We ran HSE06 on r²SCAN geometries on an O atom (bonded to 1 In, 1 Ga and 1 Zn; 3.09 Å from the defect) at an O vacancy (charge +2; the missing O was bonded to 1 In and 2 Ga; nearest metals In at 2.3 Å, Ga at 2.5 Å, Zn at 2.9 Å, Ga at 3.1 Å and Ga at 3.5 Å) in low-density a-InGaZnO4 (ρ = 5.53 g/cm³) (remark: such values missed their lab check; a learned potential made the glass; the sign means little, as η is near 1) and found that its ¹⁷O quadrupole coupling constant (C_Q) is 4.86 MHz.